DFT results

hcp Y (P63/mmc) was studied in r2SCAN meta-GGA, where its density of states within about 0.2 eV of the Fermi energy equals 1.876 states/eV per atom and its Fermi velocity averaged over the Fermi surface equals 2.779 10⁵ m/s.